First-principles data

crystal & system & method & remark & energy of the saddle point relative to the starting site, without zero-point energy [eV] \\
\hline
silicon outdiffusion at the rhodium (110) surface & 1.6 Si atoms/nm² coverage, out of the favoured site 2.15 to 4.3 Å below the surface into the favoured surface site & RPBE on rescaled rev-vdW-DF2 geometries & not checked against measurements; metastable, as a structure with a displaced host atom lies over 1 eV lower; a whole plane shifted sideways, so it may depend on the slab's size; the saddle leads to a state with a displaced host atom; not the effective barrier, as the route passes a lower minimum that would trap the atom & 0.27 \\
inward diffusion of B at the ferromagnetic Ni(100) surface & 1.8 B atoms/nm², from its most stable site up to 2.15 Å deep to that 2.15 to 4.3 Å deep & r2SCAN+rVV10 on rescaled rev-vdW-DF2 geometries & not checked against measurements; a host atom moved far off its site; a whole plane shifted sideways, so it may depend on the slab's size; the saddle leads to a state with a displaced host atom; not the effective barrier, as the route passes a lower minimum that would trap the atom & 1.65 \\
outward diffusion of F at the Cu(111) surface & 2.0 F atoms/nm², from its most stable site 2.15 to 4.3 Å deep to that up to 2.15 Å deep & rev-vdW-DF2 & not checked against measurements; a lower minimum on the inner side makes the barrier from there higher; the saddle leads to a state with a displaced host atom; not the effective barrier, as the route passes a lower minimum that would trap the atom & 0.11 \\
O diffusion from a deeper to a shallower site at Si/Ti-terminated TiSi(210) & axes b < c < a, the most weakly bound atom of an adsorbed layer of 5.1 O atoms/nm² (5 per cell), with the others left on the surface, from its most stable site 2.15 to 4.3 Å deep to that up to 2.15 Å deep & rev-vdW-DF2 & not checked against measurements; not the effective barrier, as the route passes a lower minimum that would trap the atom & 0.74 \\